Calculated properties

Crystal & Space group & Case & Method & Result \\
\hline
geikielite (MgO$_3$Ti) & R-3, #148 & Ti$_\text{Mg}$ & DD-RSH-CAM & (2+/+) level's depth below the conduction band minimum 2.43 eV \\
tetragonal BaMoO$_4$ & - & F$_\text{O}$ & DFT-HSE06 & (0/-) level's depth below the conduction band minimum 0.41 eV \\